Simulation summary

- BaTiO3 in the perovskite structure with 1 Na and 1 Ta substituting for Ba and Ti, respectively, per 8 f.u., one quasi-random cell, stress-free: HSE06 on r2SCAN+rVV10 geometries (remark: not checked against measurements) formation energy relative to 0.875 perovskite BaTiO3 + 0.125 perovskite NaTaO3 39.7 meV per formula unit